1. PtCuAl4 [I422, No. 97]: PBE cell length a 6.135 Å, length of lattice vector c 5.020 Å
2. WMoTe4 [P-6m2, No. 187]: rev-vdW-DF2 cell length a 3.534 Å, length of lattice vector c 14.11 Å
3. WMoS3Te [P3m1]: PBE+D3(BJ) cell length a 3.236 Å, length of lattice vector c 24.91 Å
4. Ba2HfZrO6 [Fm-3m, No. 225]: PBE cell length a 8.437 Å
5. Fe3CoB4 [Pm, No. 6], phosphorus substituting for boron (P_{B}) (site 3 of 4), 25% P doping: PBE cell length a 4.010 Å, b 3.174 Å, length of lattice vector c 5.411 Å, average distance from the dopant site to its 2 nearest neighbors 2.034 Å, lattice volume change on a per-atom basis 8.748 %
6. Mg2AgCuAs2 [P-4m2, No. 115]: PBE cell length a 4.061 Å, length of lattice vector c 6.629 Å, volumetric mass density 5.618 g/cc, mean NN distance 2.694 Å, closest atom–atom distance 2.689 Å
7. Pb3SnS4 [P4/mmm, No. 123]: r2SCAN cell length a 4.197 Å, length of lattice vector c 11.90 Å
8. PtNi6 [C2/m]: PBEsol cell length a 10.74 Å, b 2.554 Å, length of lattice vector c 6.112 Å, volumetric mass density 11.63 g/cc, mean NN distance 2.448 Å, lattice parameter β (conventional cell) 111.2 deg